First-principles data

Crystal	Symmetry	Functional	Result	observed
La12Ni5Bi	Immm	DFT-r2SCAN	electric field gradient Vzz at Bi -13.8 ×10²¹ V/m²; η of the EFG at Bi 0.13; magnitude of CQ(Bi) 141 MHz; highest zero-field quadrupole resonance frequency of the Bi nuclei 23.5 MHz	-
calcium phosphide (CaP3)	C2/m	DFT-r2SCAN	first-neighbor distance r(P–P) 2.19 Å; NN Ca–P separation 2.91 Å	-
C18H24CuN2O16S2	P-1	r²SCAN+rVV10	magnetization 0.020 T	-
Pd2Pt4Cu intermetallic	C2/m	DFT-r2SCAN	average interband dielectric loss factor ε″ over the 800–2500 nm band 85	-
cesium barium iron bromide (CsBaFe2Br8)	P1	r²SCAN+U+rVV10	NN Fe–Br separation 2.32 Å; NN Ba–Br separation 3.14 Å; NN Cs–Br separation 3.53 Å	-
copper tantalum fluoride (CuTaF6)	I4/m	DFT-r2SCAN	formation enthalpy -2.90 eV/atom	-
sodalite-type ZnO	-	DFT-r2SCAN	electron effective mass 0.27 mₑ	ZnO (wurtzite, P63mc): electron mass 0.24 m_e
Zr5Ru6Sn intermetallic	Immm	DFT-r2SCAN	CIELAB lightness L* 76; a* 1; colour coordinate b* -1; CIELAB chroma C* 2	-
PbFCl-type CaHCl	P4/nmm	DFT-r2SCAN	non-SOC r2SCAN band gap 4.25 eV	-
Y4Fe2Ga5 intermetallic	P2/m	DFT-r2SCAN	d ln M/d ln V 0.77; bulk modulus of elasticity 71.4 GPa	-
cerium cobalt silicide (CeCo2Si2)	I4/mmm	DFT-r2SCAN	bandwidth of hyperbolic dispersion 0.00 eV; average interband dielectric loss factor ε″ over the 800–2500 nm band 30	-
ScIn(AsO4)2	I-4m2	DFT-HSE06	theoretical smallest direct band-gap energy Eg,dir 4.86 eV; theoretical SOC-corrected band gap 4.86 eV	-